DFT results

We ran r2SCAN+rVV10 on Mo3Se2S4 in P-6m2 and found that its mean Bader charge (Mo) is 1.23 e, its mean Bader charge (Se) is -0.50 e and its mean Bader charge (S) is -0.67 e. When ordered Mg$_{0.5}$Zn$_{2.5}$Ga in Immm, #71 is calculated with r2SCAN, the mean Bader charge (Mg) is 1.54 e, the mean Bader charge (Zn) is -0.06 e and the mean Bader charge (Ga) is -0.61 e. When Cu$_2$Au$_2$Sb in P4/mbm, #127 is calculated with r2SCAN, the mean Bader charge (Cu) is 0.26 e, the mean Bader charge (Au) is -0.42 e and the mean Bader charge (Sb) is 0.32 e. We ran r2SCAN on YIr$_2$GaSi in P4/nmm, #129 and found that its mean Bader charge (Y) is 1.85 e, its mean Bader charge (Ir) is -1.77 e, its mean Bader charge (Ga) is 0.42 e and its mean Bader charge (Si) is 1.27 e. When NaMnF$_4$ in P2$_1$/c, #14 is calculated with r2SCAN+U, the mean Bader charge (Na) is 0.91 e, the mean Bader charge (Mn) is 2.05 e and the mean Bader charge (F) is -0.74 e. When NaNiH3 in Pm-3m is calculated with r2SCAN, the mean Bader charge (Na) is 0.84 e, the mean Bader charge (Ni) is 0.41 e and the mean Bader charge (H) is -0.42 e. When PtV$_2$Te$_6$ in C2/m, #12 is calculated with r2SCAN+rVV10, the mean Bader charge (Pt) is -0.43 e, the mean Bader charge (V) is 1.11 e and the mean Bader charge (Te) is -0.30 e. We ran r2SCAN+rVV10 on Na3AlTe3 in P21/c and found that its mean Bader charge (Na) is 0.85 e, its mean Bader charge (Al) is 2.00 e and its mean Bader charge (Te) is -1.52 e. We ran r2SCAN on Sr$_2$AuIn$_6$ in P-3m1, #164 and found that its mean Bader charge (Sr) is 1.34 e, its mean Bader charge (Au) is -1.07 e and its mean Bader charge (In) is -0.27 e. When perovskite CaOsO$_3$ is calculated with r2SCAN, the mean Bader charge (Ca) is 1.60 e, the mean Bader charge (Os) is 1.97 e and the mean Bader charge (O) is -1.19 e. We ran r2SCAN+rVV10 on RhS$_2$Br$_{12}$ in R-3m, #166 and found that its mean Bader charge (Rh) is 0.79 e, its mean Bader charge (S) is 0.26 e and its mean Bader charge (Br) is -0.11 e. When La$_4$PSe$_3$ in I4/mmm, #139 is calculated with r2SCAN+rVV10, the mean Bader charge (La) is 1.59 e, the mean Bader charge (P) is -1.89 e and the mean Bader charge (Se) is -1.48 e.